compound & space group & case & functional & V/N [Å3/atom] \\
\hline
Pb2ZrTiO6 & P4/mmm & at 5 GPa & PBE & 13.1 \\